Computed values

Compound	Symmetry	System	Method	Remark	Result
Cu3FeS4	P-43m	-	r2SCAN	-	density of states within about 0.4 eV of the Fermi level 0.464 states/eV per atom; spin polarisation near the Fermi level 76.36 %; shear modulus (Hill average) 23.15 GPa; Young's modulus (Hill average) 59.02 GPa; elastic constant C11 81.31 GPa; elastic constant C12 24.84 GPa
monoclinic Zn2InGaP2O2	No. 6	1:1 superlattice	LDA	-	density of states within about 0.4 eV of the Fermi level 0.110 states/eV per atom
NbFe2Pt	P4/mmm	-	PBEsol	-	density of states within about 0.4 eV of the Fermi level 0.893 states/eV per atom; spin polarisation near the Fermi level -50.91 %; largest spin moment on one atom 1.644 μB; orbital moment of the most magnetic element 0.044 μB
tetragonal CdHgTe2	No. 123	1:1 superlattice	PBEsol+SOC	-	density of states within about 0.4 eV of the Fermi level 0.472 states/eV per atom
LuNbCo4	F-43m	-	r2SCAN	doubtful: the cells may be in different spin or electronic states, so their differences needn't come from the stated change	density of states within about 0.4 eV of the Fermi level 1.218 states/eV per atom
cubic Laves phase YAl2	-	-	r2SCAN	-	density of states within about 0.4 eV of the Fermi level 0.494 states/eV per atom
monoclinic Ti4Ni3Pt3	No. 12	2:2 superlattice	r2SCAN	-	density of states within about 0.4 eV of the Fermi level 0.659 states/eV per atom
tetragonal WMoRh2	No. 123	-	rSCAN	-	density of states within about 0.4 eV of the Fermi level 0.570 states/eV per atom